DFT-r2SCAN predicts that AgPd3Sb8 in #148 has a ΔE_f of -0.22 eV/atom. DFT-r2SCAN predicts that SrCaAg2F6 in P21/c has a ΔE_f of -2.92 eV/atom. DFT-r2SCAN gives Rh2LaGeSi in #107 a ΔE_f of -1.05 eV/atom. DFT-r2SCAN gives Ru5TaZr2B2 in #127 a ΔE_f of -0.72 eV/atom. r²SCAN+rVV10 gives CeCaAs2 in #166 a ΔE_f of -1.51 eV/atom. r²SCAN+U predicts that Sn3NiLi2O8 in #166 has a ΔE_f of -1.93 eV/atom. DFT-r2SCAN gives Rh3TbB2 in #191 a ΔE_f of -0.79 eV/atom. DFT-r2SCAN predicts that Pd3PtCu3 in R-3 has a ΔE_f of -0.10 eV/atom. DFT-r2SCAN gives LiMgPdSn-type GaCoFeMn a ΔE_f of -0.07 eV/atom. DFT-r2SCAN predicts that Fe2HoSi2 in #139 has a ΔE_f of -0.59 eV/atom. r²SCAN+rVV10 predicts that ZrIBr in #11 has a ΔE_f of -1.25 eV/atom. DFT-r2SCAN gives PdCs2Cl2F4 in #139 a ΔE_f of -2.04 eV/atom.